1. one Se atom on free-standing graphene with a trivacancy: rev-vdW-DF2 on r²SCAN+rVV10 geometries (remark: r2SCAN+rVV10 missed the one such barrier measured; bonds of the sheet break open; partly strain, at r2SCAN+rVV10's lattice constant) E(TS) − E(sheet) − E(free atom) for passage through the sheet -3.93 eV